DFT results

HgGeSe3 [C2221, #20]
functional: r2SCAN+rVV10
atomic volume: 27.6 Å3/atom

RbPd2As2 [Cmcm, #63]
functional: r2SCAN
ρ(300 K): 50.9 μΩ cm

monoclinic double perovskite Sr2HoSbO6
functional: r2SCAN
κ_L along the highest-κ direction at 300 K (r2SCAN, BTE): 3.73 W/mK
phonon mean free path at which the normalized cumulative κ_L reaches 0.5 (BTE with r2SCAN, T = 300 K): 32.2 nm
isotropic average of the lattice thermal conductivity tensor at 300 K without isotopic disorder (phonon Boltzmann equation, r2SCAN meta-GGA): 3.53 W/mK
τ_4ph⁻¹/τ_tot⁻¹ for heat-carrying modes (r2SCAN-BTE, T = 300 K): 9 %

Mg3Ge [Fm-3m, #225]
functional: r2SCAN
computed energy gap: 0.00 eV

KH2Cl3 [Pmmn, #59]
functional: the static χ⁽²⁾, static, by perturbation theory
static SHG d_max (parallel polarizations): 0.00 pm/V
static Kurtz–Perry effective NLO coefficient d_KP: 0.00 pm/V

ZnSeO4·H2O [C2/c]
functional: r2SCAN+rVV10
atomic volume: 10.5 Å3/atom

LiAg2 [P-3m1]
functional: PBEsol
electron-phonon resistivity at 300 K along the direction of highest conductivity: 3.15 μΩ cm
ratio of the resistivity along the least conductive direction to that along the most conductive: 2.49
300 K nanowire resistivity for a square cross section 8 nm on a side: 9.6 μΩ cm

Li2PdAl [F-43m, #216]
functional: phonons alone in r2SCAN, at 300 K
electron λ_mfp (300 K, r2SCAN): 11.5 nm

Ca2PdH4 [I4/mmm, #139]
functional: PBEsol
ΔH_f: -0.59 eV atom⁻¹

CeMoBO6 [P21/c, #14]
functional: r2SCAN+U
ρ: 4.98 g cm⁻³
energy above the convex hull of competing phases: 5 meV atom⁻¹

Li2LaSiN3 [C2/m, #12]
functional: r2SCAN
computed energy gap: 1.76 eV

KBrO3 [R3m, #160]
functional: r2SCAN
remark: without LO-TO splitting
ω_max(Γ): 765 cm⁻¹

Ba2Sr2Hg [I4/mmm, #139], wavelength: 555, thickness: 10
functional: PBEsol
absolute reflectance anisotropy between polarizations at 555 nm: 13 points

InTeI [Cmc21, #36]
functional: r2SCAN
minimum eigenvalue of the hole effective-mass tensor: 0.36 m0
hole effective mass in the heaviest direction: 1.01 m0
hole density-of-states effective mass: 0.79 m0
separation ΔE between the top valence band and the next lower band at the hole band edge: 0.14 eV
minimum VB1–VB2 splitting over states near the VBM: 0.07 eV
magnitude of the exchange splitting of the valence band edge: 0.00 eV

Hg2UO4 [P2/m, #10]
functional: r2SCAN+rVV10
electron effective mass: 1.87 m0

BaPdBiTe [P4/nmm, #129]
functional: a learned potential, on a structure that the potential relaxed and DFT didn't
volume after relaxation with a machine-learning interatomic potential instead of DFT: 30.90 Å3/atom
energy of formation ΔE_f from a machine-learned interatomic potential at the geometry optimized with that potential rather than DFT: -1.023 eV atom⁻¹
MLP-predicted formation energy with respect to competing phases for a structure relaxed by the MLP only, without DFT: 174 meV atom⁻¹

Ga2SiAs2 [R3m, #160], temperature: 300, grain: 50
functional: Boltzmann equation in PET-MAD, on a structure that the potential relaxed and DFT didn't
κ_l,avg (grain size 50 nm, 300 K, MLIP-BTE): 8.64 W/mK

La2Cd3In [Pmm2], no spin
functional: r2SCAN
ρ: 7.25 g cm⁻³
density of states at the Fermi energy: 0.759 per eV per atom

Ac2Th2O6Te [P4/nmm, #129]
functional: r2SCAN
remark: or more
heaviest principal electron mass: 50 m0
hole effective mass in the heaviest direction: 50 m0

NaCaBi [P63/mmc, #194], temperature: 300, doping: 20
functional: PBE
electron conductivity effective mass m*_c (n = 10²⁰ cm⁻³, T = 300 K): 0.46 m0
complexity factor (n-type, 10²⁰ carriers/cm³, 300 K): 4.7
maximum n-type power factor along the best axis at 300 K (τ = 10 fs): 14.1 μW/(cm K²)
inertial (conductivity) effective mass at 300 K with 10²⁰ holes/cm³: 0.27 m0
p-type Fermi surface complexity factor N_v*K* at 10²⁰ cm⁻³ and 300 K: 2.5
maximum p-type power factor along the best axis at 300 K (τ = 10 fs): 11.5 μW/(cm K²)

Co2NiBe2B [Cmcm, #63], element: Ni
functional: r2SCAN, harmonic
lowest optical phonon frequency ω_opt(Γ) in r2SCAN (< 0 if imaginary): 136 cm⁻¹
frequency of the top phonon branch at Γ at the r2SCAN level, ignoring LO-TO splitting: 581 cm⁻¹
r2SCAN minimum phonon frequency ω_min over cell-doubling modes (< 0 if imaginary): 117 cm⁻¹
maximum phonon frequency (r2SCAN): 591 cm⁻¹
average phonon frequency ⟨ω⟩ calculated with r2SCAN: 367 cm⁻¹
upper bound over lower bound of the lowest forbidden phonon frequency range (DFT-r2SCAN, 1 if there is none): 1.16

D022 NbPd3 [I4/mmm]
functional: r2SCAN+rVV10
largest plasma energy ħω_p along any direction: 4.94 eV
range of the plasma energy ħω_p over all directions (highest minus lowest): 1.27 eV

CaPdGa [Pnma, #62]
functional: r2SCAN
net spin moment: 0.00 μB per atom

ordered MgIn0.5Ga0.5 [Pmmm, #47]
functional: r2SCAN
ρ: 4.69 g cm⁻³
energy above the convex hull of competing phases: 22 meV atom⁻¹
E_coh: 2.30 eV atom⁻¹
density of states at the Fermi energy: 0.35 per eV per atom

LiCoTaSe4 [R3m, #160]
functional: PBEsol
net spin moment: 0.00 μB per atom

LiBiSb2 [P4/nmm, #129]
functional: r2SCAN+rVV10
computed energy gap: 0.00 eV

Al3AsSe2S [Amm2, #38]
functional: an independent-particle absorption spectrum (r2SCAN+rVV10, shifted to HSE06's gap)
birefringence at a wavelength of 589 nm: 0.015
optical constant n at 589 nm: 2.53
computed offset of the absorption edge above E_g: 0.71 eV

Ti2Ga [P63/mmc, #194]
functional: r2SCAN+rVV10
main component V_zz of the gallium EFG tensor: 2.01 10²¹ V/m²
Ga quadrupolar asymmetry parameter η_Q: 0.00
ν_NQR(⁶⁹Ga): 4.16 MHz
C_Q(⁶⁹Ga): 8.32 MHz

Ge3(BO3)N3 [P63/m, #176], temperature: 300
functional: r2SCAN
isotropic average of the lattice thermal conductivity tensor at 300 K without isotopic disorder (phonon Boltzmann equation, r2SCAN meta-GGA): 17.90 W/mK
fraction of the phonon thermal conductivity carried by interband tunneling at 300 K (r2SCAN BTE): 1 %
τ_4ph⁻¹/τ_tot⁻¹ for heat-carrying modes (r2SCAN-BTE, T = 300 K): 12 %

NaRh3B2 [P6/mmm, #191]
functional: r2SCAN
net spin moment: 0.00 μB per atom

La2NiGe [Amm2, #38]
functional: r2SCAN
net spin moment: 0.00 μB per atom

CsMnAuTe2 [Cmme]
functional: r2SCAN+rVV10
ΔH_f: -0.73 eV atom⁻¹